In₄Sc₃Y in #51 by r2SCAN → avg. Bader charge (Y) 1.32 e, avg. Bader charge (Sc) 1.28 e, avg. Bader charge (In) -1.29 e
CsICl₆ in #15 by HSE06 → calculated E_g (direct) 3.13 eV, calculated fundamental gap including spin–orbit effects 2.65 eV, calculated lowest direct bandgap including spin-orbit interaction 2.79 eV